Computed values

gas-phase elimination of an atomic fluorine anion from TaF2⁻ to leave TaF by ωB97M-V//ωB97X-D3(BJ) (remark: not checked against measurements; a ground state's spin is unsure) => dissociation energy (T = 0 K) 4.56 eV
gas-phase dissociation IF7⁺ (in loosely held pieces) → IF6⁺ + F by ωB97M-V//ωB97X-D3(BJ) (remark: not checked against measurements) => dissociation energy (T = 0 K) 0.06 eV